Relaxed structures from a DFT study of C on P's site next to Sn on In's site in InP (F-43m)

They can include metastable forms, forms that only their symmetry keeps from distorting, and reference structures, such as a clean host or a free molecule. Many lattices were held, and may come from another functional. Learned potentials proposed many of the starting structures, and made any amorphous part.

A supercell with the defect (1 C, 31 In, 31 P and 1 Sn atoms), relaxed in r2SCAN:
64
Lattice="0 0 11.8134 0 11.8135 0 -11.8135 0 0" pbc="T T T"
In -5.886 0.026 0.002
In -8.882 8.84 0.003
In -2.77 3.117 0.183
In -0.162 5.721 0.186
P -10.4 1.536 1.492
P -4.392 1.53 1.456
P -7.379 4.433 1.473
C -1.446 4.399 1.507
P -10.387 7.345 1.457
P -4.371 7.326 1.498
P -7.387 10.341 1.475
P -1.48 10.331 1.475
Sn -0.176 3.129 2.776
In -2.77 5.722 2.79
In -2.97 0.012 2.921
In -5.895 2.958 2.947
In -8.87 5.922 2.923
In -5.882 8.838 2.942
In -0.007 8.844 2.949
In -8.881 0.016 2.958
P -7.382 1.48 4.422
P -1.462 1.541 4.366
P -10.399 4.413 4.368
P -4.393 4.451 4.377
P -1.498 7.343 4.38
P -7.389 7.377 4.425
P -10.346 10.335 4.423
P -4.42 10.342 4.425
In -11.811 0.023 5.885
In -5.908 0.001 5.905
In -8.878 2.946 5.885
In -2.971 2.986 5.895
In -5.886 5.906 5.882
In -0.033 5.92 5.897
In -2.949 8.841 5.883
In -8.866 8.861 5.904
P -10.345 1.485 7.384
P -4.421 1.481 7.377
P -7.387 4.431 7.377
P -1.48 4.431 7.389
P -10.342 7.374 7.379
P -4.426 7.381 7.385
P -7.385 10.337 7.384
P -1.476 10.341 7.379
In -8.866 0.005 8.858
In -2.948 0.025 8.877
In -5.882 2.965 8.882
In -0.006 2.959 8.876
In -8.882 5.902 8.879
In -2.957 5.914 8.881
In -0.011 8.835 8.885
In -5.906 8.865 8.862
P -7.389 1.482 10.343
P -7.381 7.379 10.34
P -10.341 10.341 10.344
P -4.423 10.338 10.341
P -1.497 1.528 10.376
P -4.371 4.409 10.393
P -10.386 4.45 10.376
P -1.453 7.324 10.396
In -0.034 0.008 11.796
In -8.871 2.983 11.798
In -5.883 5.911 11.808
In -2.956 8.838 11.808

A supercell with the defect (1 C, 31 In, 31 P and 1 Sn atoms), relaxed in HSE06:
64
Lattice="0 0 11.8134 0 11.8135 0 -11.8135 0 0" pbc="T T T"
In -5.885 0.025 0.003
In -8.883 8.839 0.003
In -2.767 3.119 0.187
In -0.163 5.719 0.189
P -10.403 1.539 1.492
P -4.392 1.53 1.456
P -7.38 4.433 1.473
C -1.444 4.398 1.509
P -10.388 7.344 1.457
P -4.371 7.325 1.498
P -7.388 10.342 1.475
P -1.482 10.331 1.475
Sn -0.176 3.129 2.775
In -2.767 5.719 2.789
In -2.97 0.013 2.922
In -5.895 2.958 2.947
In -8.871 5.922 2.923
In -5.88 8.837 2.941
In -0.008 8.843 2.949
In -8.882 0.018 2.958
P -7.382 1.481 4.422
P -1.46 1.543 4.363
P -10.401 4.411 4.365
P -4.393 4.45 4.376
P -1.498 7.342 4.38
P -7.388 7.376 4.424
P -10.347 10.335 4.422
P -4.42 10.342 4.426
In -11.81 0.023 5.884
In -5.908 0.001 5.906
In -8.879 2.946 5.885
In -2.971 2.985 5.894
In -5.885 5.904 5.883
In -0.033 5.919 5.896
In -2.948 8.841 5.884
In -8.866 8.86 5.901
P -10.345 1.486 7.384
P -4.421 1.482 7.377
P -7.387 4.431 7.377
P -1.481 4.431 7.389
P -10.342 7.374 7.378
P -4.425 7.381 7.385
P -7.387 10.337 7.382
P -1.475 10.342 7.378
In -8.865 0.005 8.859
In -2.947 0.025 8.878
In -5.88 2.966 8.883
In -0.006 2.958 8.876
In -8.883 5.903 8.88
In -2.956 5.913 8.883
In -0.01 8.835 8.885
In -5.907 8.865 8.86
P -7.388 1.483 10.343
P -7.382 7.38 10.34
P -10.342 10.342 10.346
P -4.423 10.338 10.34
P -1.498 1.528 10.377
P -4.37 4.409 10.394
P -10.388 4.45 10.376
P -1.452 7.324 10.396
In -0.035 0.008 11.798
In -8.872 2.984 11.797
In -5.882 5.911 11.809
In -2.957 8.837 11.807

A supercell with the defect (1 C, 31 In, 31 P and 1 Sn atoms), relaxed in PBEsol:
64
Lattice="0 0 11.8134 0 11.8135 0 -11.8135 0 0" pbc="T T T"
In -5.885 0.026 0.002
In -8.882 8.839 0.003
In -2.766 3.118 0.186
In -0.165 5.717 0.19
P -10.398 1.535 1.488
P -4.39 1.532 1.454
P -7.378 4.434 1.473
C -1.45 4.401 1.505
P -10.39 7.344 1.455
P -4.368 7.325 1.501
P -7.385 10.341 1.474
P -1.481 10.331 1.475
Sn -0.178 3.13 2.775
In -2.767 5.72 2.789
In -2.971 0.012 2.921
In -5.894 2.959 2.946
In -8.871 5.923 2.922
In -5.881 8.837 2.942
In -0.007 8.843 2.949
In -8.881 0.017 2.957
P -7.38 1.481 4.421
P -1.466 1.538 4.369
P -10.397 4.417 4.37
P -4.392 4.453 4.375
P -1.499 7.342 4.378
P -7.388 7.377 4.424
P -10.346 10.334 4.422
P -4.42 10.342 4.426
In -11.81 0.023 5.884
In -5.908 0.001 5.905
In -8.878 2.947 5.885
In -2.972 2.986 5.894
In -5.885 5.905 5.882
In -0.034 5.921 5.897
In -2.949 8.841 5.884
In -8.867 8.86 5.902
P -10.345 1.486 7.385
P -4.421 1.481 7.378
P -7.386 4.431 7.378
P -1.482 4.432 7.389
P -10.342 7.373 7.379
P -4.425 7.381 7.385
P -7.389 10.338 7.382
P -1.475 10.34 7.379
In -8.867 0.005 8.86
In -2.948 0.024 8.878
In -5.881 2.965 8.883
In -0.007 2.958 8.876
In -8.882 5.903 8.88
In -2.956 5.914 8.883
In -0.01 8.834 8.886
In -5.91 8.866 8.858
P -7.388 1.482 10.343
P -7.38 7.379 10.341
P -10.341 10.34 10.346
P -4.423 10.337 10.34
P -1.499 1.529 10.376
P -4.368 4.406 10.394
P -10.39 4.452 10.377
P -1.451 7.322 10.398
In -0.034 0.009 11.796
In -8.871 2.984 11.797
In -5.879 5.911 11.809
In -2.956 8.837 11.807

A supercell with the defect (1 C, 31 In, 31 P and 1 Sn atoms), relaxed in RPBE:
64
Lattice="0 0 11.8134 0 11.8135 0 -11.8135 0 0" pbc="T T T"
In -5.886 0.024 0.002
In -8.882 8.84 0.003
In -2.769 3.116 0.185
In -0.159 5.721 0.187
P -10.398 1.535 1.492
P -4.393 1.531 1.452
P -7.378 4.434 1.473
C -1.446 4.399 1.507
P -10.388 7.345 1.454
P -4.369 7.325 1.504
P -7.386 10.341 1.475
P -1.481 10.331 1.475
Sn -0.174 3.127 2.778
In -2.768 5.721 2.791
In -2.972 0.013 2.92
In -5.895 2.958 2.947
In -8.871 5.923 2.923
In -5.881 8.837 2.941
In -0.007 8.844 2.949
In -8.881 0.017 2.957
P -7.381 1.48 4.423
P -1.462 1.54 4.366
P -10.397 4.411 4.369
P -4.394 4.455 4.375
P -1.501 7.343 4.378
P -7.389 7.377 4.426
P -10.346 10.335 4.423
P -4.42 10.342 4.426
In -5.907 0.001 5.905
In 0.001 0.023 5.884
In -8.878 2.947 5.886
In -2.972 2.986 5.893
In -5.886 5.906 5.883
In -0.033 5.921 5.894
In -2.947 8.842 5.884
In -8.868 8.861 5.904
P -10.346 1.486 7.385
P -4.42 1.481 7.377
P -7.385 4.43 7.378
P -1.482 4.432 7.389
P -10.342 7.373 7.379
P -4.425 7.382 7.386
P -7.389 10.339 7.382
P -1.474 10.34 7.38
In -8.868 0.006 8.859
In -2.946 0.024 8.877
In -5.881 2.966 8.883
In -0.008 2.959 8.876
In -8.881 5.901 8.879
In -2.958 5.914 8.883
In -0.012 8.834 8.886
In -5.91 8.867 8.859
P -7.389 1.482 10.343
P -7.381 7.379 10.34
P -10.341 10.341 10.345
P -4.423 10.337 10.34
P -1.501 1.529 10.376
P -4.369 4.403 10.395
P -10.388 4.454 10.375
P -1.448 7.322 10.398
In -0.034 0.01 11.796
In -8.872 2.984 11.798
In -5.88 5.912 11.808
In -2.957 8.836 11.807
